Crystal & Space group & Method & Result \\
\hline
NiBiAs & P21/c & r2SCAN & nearest neighbours (Ni–As) 2.35 Å; nearest neighbours (Ni–Bi) 2.72 Å \\
C₂H₁₂B₂N₂ & P2₁/c, monoclinic & HSE06 & calculated band gap 7.61 eV \\
CdUBr₆ (cadmium uranium bromide) & C2/m, monoclinic & r2SCAN+rVV10 & electron mass (at 6° from [101]) 5.2 m_e; electron mass (along b) 30 m_e; electron mass (at 7° from [10−1]) 31 m_e \\
Cs₄La₃NpS₈ (cesium lanthanum neptunium sulfide) & R3̄m, rhombohedral & r2SCAN+rVV10 & field gradient Vzz (La) 6.84 ×10²¹ V/m²; field gradient's asymmetry (La) 0.14; quadrupole coupling size (La) 34.1 MHz; highest NQR line (La) 7.29 MHz \\